L21 TiFe₂Si by SevenNet-l3i5 (machine-learned potential) → volume per atom 12 Å^3/atom
Bi₅As₃Se₁₂ (Pm, #6) by r2SCAN meta-GGA (remark: doubtful: it relaxed to a cell whose proportions differ from the given one's by over 8%) → electron effective mass m* 0.32 mₑ
K₅H₄F (Immm, #71), (100) face, t_film = 3.9 Å by PET-MAD-S 1.6 (machine-learned potential) → E_surf 0.3 J m-2
Mn₂FeSn (F4̄3m, #216), (110) face, t_film = 6.3 Å by HISS (remark: doubtful: it includes the strain energy of another functional's geometry) → E_surf 0.3 J m-2
Ca₃Cu₂Ga₉ (C2/m, #12) by HSE06 hybrid DFT → density of states within about 0.4 eV of the Fermi energy 0.192 states/eV per atom
SnHg₃Se₄ (I4̄2m, #121), (100) face, t_film = 12.5 Å by HSE06 hybrid DFT → IP 5.2 eV
Sc₆RuBi₂ (P6̄2m, #189), neutral hydrogen interstitial, 27 atoms per supercell by r2SCAN+SOC → density of states within about 0.4 eV of the Fermi energy 0.818 states/eV per atom
ScIn2AlN4 (Amm2), Cd substituting for Sc, 1 in 4 by r2SCAN+D3(BJ) → energy of substitution 6.1 eV
FePt₂Pd₂Ni₃ (P2/m, #10) by r2SCAN meta-GGA → ΔH_f -0.1 eV atom⁻¹
Hf₂Zr₃Sb₃ (P6₃/mcm, #193), neutral hydrogen interstitial, 32-site supercell, all Δμ = 0 relative to the elemental phases by SevenNet-l3i5 (machine-learned potential) → defect formation energy -0.5 eV
Ta₃W₄Cr (P4/mmm, #123), substitutional molybdenum impurity at the chromium site, 1/4 substitution by HISS → density of states within about 0.4 eV of the Fermi energy 0.477 states/eV per atom
CsKTe (P4/nmm) by r2SCAN meta-GGA → cell length a 5.591 angstrom, unit cell dimension c 9.192 angstrom, theoretical density 3.463 g/cc, average distance from each atom to its closest neighbor 3.601 angstrom, average distance from Te to its 9 nearest neighbors 3.811 angstrom
monoclinic Ba₂BiTaO₆, substitutional vanadium impurity at the bismuth site, 1/4 substitution by BLYP → total spin moment m_s of the cell 2 μ_B, maximum local spin moment 1.794 μ_B
BaRh₃Ge₂ (Imma, #74), substitutional gallium impurity at the germanium site, 1/12 substitution by r2SCAN+SOC → density of states within about 0.4 eV of the Fermi energy 0.405 states/eV per atom
BaMgCu (P4/nmm, #129), neutral copper-site vacancy, 24 atoms per supercell by DFT (PBEsol) → density of states within about 0.4 eV of the Fermi energy 0.756 states/eV per atom
SnGeSe₄, substitutional antimony impurity at the tin site in a sheet, 25% Sb substitution by PBEsol+SOC → electron work function 5.5 eV
Na2Pb2S3 (C2/m) by GAM → electron effective mass m* 0.51 mₑ
LaRuNiAs₂ (P4/nmm, #129), (100) face, t_film = 6.4 Å by r2SCAN meta-GGA → E_surf 1.3 J m-2
Ta₃O₇F (Cmmm, #65), (010) face, t_film = 5.3 Å by HSE06 hybrid DFT → EA 2.9 eV
SrCaYAgSe₄ (P2/m, #10) by HSE06 hybrid DFT → theoretical bandgap 1.9 eV
Cd₂ZnSeTe₂ (I4̄m2, #119) by GLLB-SC → hole eff. mass (directional harmonic avg.) 0.206 mₑ
Ta₄V₂C₃ (P3m1, #156), neutral oxygen interstitial, 36 atoms per supercell by mBEEF → density of states within about 0.4 eV of the Fermi energy 0.424 states/eV per atom
Cr₂FeAl (F4̄3m, #216), (110) face, t_film = 4.0 Å by DFT (PBEsol) (remark: doubtful) → electron work function 4.7 eV
Ga₇P₄As₃ (Cm, #8), neutral arsenic antisite on the gallium site (site 7 of 7), 42 atoms per supercell by TPSSh → theoretical largest energy gap near the Fermi level 0.805 eV, theoretical gap between the highest occupied and lowest unoccupied levels 0.805 eV
SrCu2B2O6 (I4/mcm) by DFT (PBEsol) (remark: not the ground state) → maximum local spin moment 0.607 μ_B
Co₂Ga₂Sn (P3̄m1, #164) by DFT (PBEsol) → density of states within about 0.4 eV of the Fermi energy 0.732 states/eV per atom, VRH shear modulus G 62.09 GPa, polycrystalline Young's modulus (Hill) 163.0 GPa, elastic constant C11 231.4 GPa, elastic constant C12 107.5 GPa, elastic constant C13 83.98 GPa
BaSrBi₄O₈ (Cm, #8) by r2SCAN+rVV10 (remark: doubtful: it includes the strain energy of another functional's geometry) → SrBi₂O₄–BaBi₂O₄ mixing energy (C2/m endmembers as reference) 3.883 meV/atom
Ga₅NPAs₃ (Cm, #8), (010) face, t_film = 3.8 Å by HSE06 hybrid DFT → theoretical bandgap 2.8 eV
Ra₂AsI (R3̄m, #166), neutral iodine self-interstitial, 28-site supercell, all Δμ = 0 relative to the elemental phases by DFT (PBEsol) → defect formation energy -0.3 eV
GaAl₅ (P3̄m1, #164) by MS-PBEl → density of states within about 0.4 eV of the Fermi energy 0.410 states/eV per atom
Ti₂Te₃ (R3̄, #148), substitutional arsenic impurity at the tellurium site, 1/18 substitution by HSE06 hybrid DFT → energy of substitution 0.1 eV
K₂Li₂HfSe₄ (C2/m, #12) by HSE06 hybrid DFT → theoretical E_g (direct) 1.892 eV